CrNiIr2 [I4/mmm] by r2SCAN → reflectance dip wavelength 580 nm, reflectance at the dip 62 %
BaCuAlGe2 [I-4m2] by r2SCAN → average volume per atom 21 Å3/atom
Y5Co2Zn [I4/mcm] by r2SCAN → E_form -0.1 eV/atom
Ru3Ir [Pmmn] by r2SCAN → L* value 87, color coordinate a* -2, b* (CIELAB color) -3, metric chroma C*ab 4